Calculated properties

- AlN (P6$_{3}$mc, #186), ordered substitutional alloy with Ga occupying 1/8 of the Al sites, WZ structure, P3m1 Al$_{7}$GaN$_{8}$ cell, charge state q = 0, (10$\bar{1}$0)[$\bar{1}$2$\bar{1}$0] shear loading, other σ$_{ij}$ = 0: DFT (r2SCAN) length of the most stretched Al–N bond at 17.5% shear strain 1.918 Å, length of the most stretched Al–N bond at 21% shear strain 1.925 Å, length of the most stretched Al–N bond at 24.5% shear strain 1.931 Å, length of the most stretched Al–N bond at 26.2% shear strain 1.933 Å, length of the most stretched Al–N bond at 28% shear strain 1.936 Å